Simulation summary

Q: What does r²SCAN on r²SCAN+rVV10 geometries give for a Si atom (bonded to 2 H, and to 2 O and 2 Hf of the surface) of intact adsorbed SiH2 on amorphous HfO2 with 6.7 OH per nm² (coverage 0.84 per nm²) (remark: one small patch, and a learned potential made the glass; at best metastable, as a reacted form is lower; a bond of the surface opens)?
A: The Bader charge of Si (ground state) is 1.97 e, the Bader charge of Si (with the core hole, counting its charge) is 1.51 e and the adsorbate's gain of Bader electrons with the core hole (which overstates the charge transfer) is 0.78.